Simulation summary

1. CaYSe2 [R-3m]: DFT-r2SCAN formation energy -2.2 eV per atom